Within PET-OMAD-S (machine-learned potential), ZrS<sub>2</sub> (space group P2<sub>1</sub>/c) is found to have an energy relative to the P42/nmc structure of -165.9 meV/atom.
Within SCAN, 1T-ZrSe<sub>2</sub> (remark: doubtful: it includes the strain energy of another functional's geometry) is found to have an energy relative to the P42/nmc structure of -286.0 meV/atom.
anatase TiO<sub>2</sub> (space group I4<sub>1</sub>/amd) was studied in Buckingham (force field), where its energy relative to the P42/nmc structure equals -64.52 meV/atom.
anatase-type ZrO<sub>2</sub> was studied in r2SCAN meta-GGA (remark: doubtful: it includes the strain energy of another functional's geometry), where its energy relative to the P42/nmc structure equals 17.60 meV/atom.